Calculated properties

PBE0-D3(BJ) predicts that gaseous InMe2(NSi2H6) (NSi2H6: disilylamido) has an electric dipole moment of 2.90 D, an E_HOMO of -7.08 eV, a theoretical E_gap (HOMO-LUMO) of 5.97 eV, an E_ZPE of 333.2 kJ mol⁻¹, a standard molar entropy S°_m(298 K) of 471 J/(mol K) and a wavenumber of the strongest IR-active mode in the harmonic approximation of 967 cm⁻¹.
harmonic transition-state theory on rev-vdW-DF2 predicts that the reaction step from MoO2Br2* and BH2* to MoO2Br* and BH2Br* on the Mo(111) facet (remark: this method missed its lab check on barriers; only an estimate, as no saddle converged; a reactant or product has no intact minimum) has a log10 of the forward rate constant in s⁻¹ at 200 °C, per site at unit coverages of -3.8, a log10 of the forward rate constant in s⁻¹ at 300 °C, per site at unit coverages of -0.9 and a log10 of the forward rate constant in s⁻¹ at 400 °C, per site at unit coverages of 1.1.
r2SCAN with HSE06 band edges predicts that Ag on Si's site in 3C-SiC (F-43m) (remark: a lower state may be missing) has a highest thermodynamically stable charge state of 1 e.
r2SCAN+rVV10 on rescaled rev-vdW-DF2 geometries predicts that interstitial O in the subsurface of Si-terminated C54-TiSi2(111) (axes a < b < c, 1.5 O atoms/nm², most stable site up to 2.15 Å deep) (remark: the same calculation in rev-vdW-DF2 missed its lab check on pure metals; the clean surface is partly reconstructed) has a reaction energy for H2O(g) → O(absorbed) + H2(g) (negative if exothermic) of 0.65 eV and an energy relative to the O adatom of 1.82 eV.
r2SCAN+rVV10 gives a loss peak (mostly the O-H stretch of OH bonded to Si) in the infrared difference spectrum (after less before, reacting groups only, field normal to the surface, 20 cm-1 line width) of the step O-H* + Mo(NtBu)2(NMe2)2 → O-Mo(NtBu)2(NMe2)* + HNMe2 on α-cristobalite SiO2(101) with 4.9 single silanols per nm² (1.6 nm² cell) (remark: such values missed their lab check in r2SCAN+rVV10; the product may have lower forms) a harmonic vibrational frequency of 3767 cm⁻¹.
optB88-vdW//r2SCAN+rVV10 gives the reaction [C4H9O3P]H* + Hf(NMe2)4 → [C4H9O3P]Hf(NMe2)3* + HNMe2 (Hf(NMe2)4 = tetrakis(dimethylamido)hafnium) at a full inhibitor layer of butylphosphonic acid (bound by BuPO3H2 → PC4H10O3* + ½ H2; 5.6 per nm²), less one molecule per cell, on bare TiN(100) (1.78 nm² cell) (remark: not checked against measurements; an unconfirmed saddle) an apparent barrier (transition state vs. separated reactants) of 0.91 eV and a transition-state energy relative to the adsorbed state of 1.72 eV.
transition-state theory with Eckart tunneling on ωB97M-V//ωB97X-D3(BJ) (ωB97X-V for some structures) predicts that the gas-phase reaction MoOCl4 + B(OH)(OSiH3)2 → Mo(OB(OSiH3)2)(OH)Cl4 (second reactant: a molecular model of boron's hydroxyl; surface modeled: silica) (remark: not checked against measurements) has a common logarithm of the limiting high-pressure reaction probability per collision at 100 °C of -23.4, a common logarithm of the limiting high-pressure reaction probability per collision at 200 °C of -19.9, a common logarithm of the limiting high-pressure reaction probability per collision at 300 °C of -17.6 and a common logarithm of the limiting high-pressure reaction probability per collision at 400 °C of -16.0.
RPBE on r2SCAN geometries predicts that the recoil ejection of NH from the surface of β-Si3N4(0001) with 6.0 Cl and 6.0 NH per nm² (kick along the outward normal to the group NH as a whole, which has 2 N-Si bonds to the surface and whose N lies 1.88 Å below the highest atom, 1.50 nm² cell at 0 K) (remark: not checked against measurements) has a single-point removal energy of neutral NH with no geometry optimization of 6.62 eV.
optB88-vdW//rev-vdW-DF2 gives CCC(a) → C2(a) + C(a) on a tetragonal MoSi2(112) slab terminated by Si (remark: the same calculation in rev-vdW-DF2 missed its lab check; the surface itself rearranges) an intrinsic activation energy of the surface step, from the adsorbed reactant of 1.78 eV.
r²SCAN predicts that C trapped at a vacancy of N in Ti2N (P42/mnm) (remark: not checked against measurements; the lowest interstitial has a host atom off its site, which may take a high barrier to reach; in the undisturbed crystal it would dissolve less, bind to vacancies much more strongly and perhaps move faster) has a log10 of the vacancy concentration per host atom required to trap 50% of the C at 100 °C of -26.7, a log10 of the vacancy concentration per host atom required to trap 50% of the C at 400 °C of -14.5 and a log10 of the vacancy concentration per host atom required to trap 50% of the C at 800 °C of -8.9.
r2SCAN-D4//ωB97X-D3(BJ) gives the gas-phase dissociation AsH2(tBu) → AsH(tBu) + H (remark: not checked against measurements) a bond dissociation energy D_0 of 3.03 eV.
HSE06 predicts that a Si interstitial in GeAsSe (#52) (remark: the guest may have taken a host atom's site) has a minimum Si–Ge interatomic distance in charge state 0 of 2.36 Å.
r2SCAN+rVV10 gives cerium-doped tetragonal-phase HfO2 (P42/nmc), doping level 6.25% of cation sites (clamped to the polar phase's (111) plane at +3% biaxial strain, in its own lowest orientation, one quasi-random Hf30Ce2O64 cell) (remark: the tetragonal cell is distorted, and is tetragonal only on average) an average effective coordination number of Ce of 7.1, an average first-shell bond length of Ce of 2.291 Å, an average effective coordination number of Hf of 6.4, an average first-shell bond length of Hf of 2.132 Å, an average effective coordination number of O of 3.3 and an average first-shell bond length of O of 2.140 Å.
HSE06-D3(BJ)//r2SCAN+rVV10 gives the etch step Cl2(g) → Cl (near the surface, with no covalent bond to it) + Cl (on a further Si), with none of the surface's bonds parted (the first reaction of Cl2 near the Si-Ge back bond of (*Ge)SiCl3; once the site has reacted with 2 Cl2; Ge in place of three of the site's Si neighbours) on Si(100)-(2×1), with one Cl on each dimer atom (1.18 nm² cell) (remark: r2SCAN+rVV10 missed its lab check on barriers; a higher saddle may lie on the way; another bond may react more easily; includes the strain of a crowded layer) an intrinsic barrier from the adsorbed state of 1.58 eV, an energy of the transition state relative to the isolated reactants of 1.36 eV and a max_(i<j) (Ej − Ei) along the reaction path of 1.58 eV.
PBE0-D3(BJ)//ωB97X-D3(BJ) gives the reaction TaFCl3(g) → TaFCl2(g) + Cl(g) (remark: not checked against measurements; a ground state's spin is unsure) a bond dissociation energy D_0 of 4.33 eV.
r2SCAN + T-matrix and Boltzmann transport predicts that Bi substituting for Ga in GaAs (neutral, 1e20 defects/cm³) (remark: this method missed its lab check) has a lattice thermal conductivity suppression (1 − κL/κL,0) at 300 K of 56 % and a 1/κ_defective − 1/κ_pristine at 300 K of 30 m K/kW.
RPBE on rescaled r2SCAN geometries gives an isolated 1.86 nm thick (111) slab of NiSi2 (#225) (18 atomic layers, both faces Si-terminated and cut 0.78 Å above the next Ni layer) (remark: not checked against measurements) a formation energy per atom relative to the parent bulk crystal at 0 K of 0.082 eV/atom and a (E − E_bulk)/A at 0 K (A the nominal surface area) of 0.91 J/m^2.
r2SCAN+rVV10 gives the etch step CH3Cl(g) → CH3 (on 1 Ge) + Cl (on 1 Ge) (CH3Cl breaking its C-Cl bond) on clean Ge(100) p(2×2) with asymmetric dimers (1.28 nm² cell) (remark: not checked against measurements) an intrinsic barrier from the adsorbed state of 0.29 eV, an energy of the transition state relative to the isolated reactants of -0.27 eV, a reverse activation barrier, Ea,rev of 2.11 eV and a max_(i<j) (Ej − Ei) along the reaction path of 0.29 eV.
rev-vdW-DF2 gives CH3 on Cp-covered NiAl(110) (mixed Al/Ni termination, initially 2.4 Cp ligands per nm²) (1.64 nm² cell) (remark: the search may have missed a lower arrangement of the layer) a minimum bond length from adsorbed-species carbon to surface aluminum of 2.10 Å and a maximum C-H bond length within the adsorbate of 1.12 Å.
ωB97M-V//ωB97X-D3(BJ) predicts that the exit-channel complex of the gas-phase MoOCl3 + Al(CH3)3 → MoO(CH3)Cl2 + Al(CH3)2Cl ligand exchange (doublet) (remark: not checked against measurements) has an enthalpy relative to the separated reactants at 298 K of -186.4 kJ mol⁻¹.
DD-r2SCAN predicts that the vacancy–H complex (V(La)–H(i)) in rhombohedral LaAlO3 (#167) (in its lowest form at each charge) (remark: rough, as the host's stress is far from linear; not checked against measurements) has a relaxation volume for q = -2, EF at the VBM of 0.8 Å^3, an Ω_rel for q = -2 with EF at the conduction-band minimum of 3.4 Å^3, a rate of change of the formation energy with equibiaxial tensile strain in (001), charge -2, Fermi level at the top of the valence band of 57 meV/%, a minimum ∂E_form/∂ε over orientations, uniaxial tension along [100] with lateral relaxation, charge state -2, Fermi level at Ev of -51 meV/% and an upper limit over orientations of the formation energy vs. tensile strain slope, uniaxial stress along [100], charge -2, Fermi energy at the valence band edge of 46 meV/%.
r²SCAN gives a-In-Zn-O (In:Zn = 1:3) containing an O_i defect (charge 0, as a peroxide ion, with O bonded to Zn at 1.98 Å, Zn at 2.04 Å, Zn at 2.42 Å, and O bonded to Zn at 1.98 Å, Zn at 2.04 Å) (remark: a learned potential made the glass) a bond length d(O-O) of 1.502 Å, a wavenumber of the highest harmonic normal mode of the defect in a frozen host of 841 cm⁻¹ and a Bader charge averaged over those O atoms of -0.71 e.
ωB97M-V/C-PCM//B3LYP-D4 gives the aqueous cleavage of the Si-Sn bond of SiH2(OH)-SnH3 (a cluster model of SiGeSn) by HF (3 further explicit waters, etchant at 1 mol/L, associative path) (remark: this method missed its lab check) an overall free-energy barrier ΔG‡ (25 °C, largest climb from the reactants or any earlier minimum) of 67.8 kJ mol⁻¹ and a log₁₀(k_TST/s⁻¹) per bond (25 °C, [etchant] = 1 M) of 0.9.
r2SCAN + transition-state theory predicts that H interstitial in amorphous In-Ga-Zn-O (In:Ga:Zn = 1:2:1) (171-atom sample no. 5) (remark: a learned potential made the glass; the activation energy is too high, to judge by measurements) has a log10(D [cm²/s]) (q = +1, T = 100 °C) of -16.0, a log10(D [cm²/s]) (q = +1, T = 200 °C) of -13.0, a log10(D [cm²/s]) (q = +1, T = 300 °C) of -11.0 and a log10(D [cm²/s]) (q = +1, T = 400 °C) of -9.7.